DFT results

chalcopyrite AgAlS2 (I-42d), window: 150 450 / HSE06 / strongest Raman line between 150 and 450 cm⁻¹ in HSE06 290 cm⁻¹ / scattering efficiency of the strongest Raman line between 150 and 450 cm⁻¹ in HSE06 348.1 10⁻⁹ per cm and steradian / scattering efficiency of all the Raman lines between 150 and 450 cm⁻¹, longitudinal ones aside, in HSE06 492.8 10⁻⁹ per cm and steradian / share of the strongest Raman line between 150 and 450 cm⁻¹ in the spectrum's area, in HSE06 49 % / highest vibration at Γ, without the longitudinal shift, in HSE06 439 cm⁻¹
Ag2CdSiS4 (Pc, monoclinic), window: 150 450 / HSE06 / strongest Raman line between 150 and 450 cm⁻¹ in HSE06 247 cm⁻¹ / scattering efficiency of the strongest Raman line between 150 and 450 cm⁻¹ in HSE06 325.8 10⁻⁹ per cm and steradian / scattering efficiency of all the Raman lines between 150 and 450 cm⁻¹, longitudinal ones aside, in HSE06 1035.4 10⁻⁹ per cm and steradian / share of the strongest Raman line between 150 and 450 cm⁻¹ in the spectrum's area, in HSE06 25 % / highest vibration at Γ, without the longitudinal shift, in HSE06 525 cm⁻¹
ordered Ga0.75Al0.25N (Pm, monoclinic) / HSE06 (remark: with a line 93% as strong at 415 cm⁻¹) / strongest Raman line between 150 and 450 cm⁻¹ in HSE06 160 cm⁻¹